compound, case, method, remark, passivation reaction energy (negative if exothermic) exchanging atoms with Cl2 molecules and O2 molecules (Fermi level at mid-gap of monolayer MoS2) [eV]
O dangling bond (backed by two Al) with Cl in place of the O near the interface of amorphous Al2O3 on monolayer MoS2, distance from interface 2 into the amorphous Al2O3: 2.0 Å, HSE06+D3(BJ), one site in one model; not checked against measurements, -0.73